low-density amorphous InGaZnO4 (5.53 g/cm³), O atom (neighbours In at 2.03 Å (which has 6 O), In at 2.04 Å (5 O), In at 2.19 Å (5 O)), defect-free, melt-quenched sample 4, broadened by 1 eV, energy scale aligned to the experimental peak of ZnO | r²SCAN with a full core hole (remark: not checked against measurements; a learned potential made the glass) | oxygen K-edge photoabsorption cross section at peak 1 of 4 0.69 Mb | σ_abs at O K-edge peak 2 of 4 0.74 Mb | oxygen K-edge X-ray absorption cross section at peak 3 of 4 0.77 Mb | photoabsorption cross-section σ at O K-edge peak 4 of 4 0.31 Mb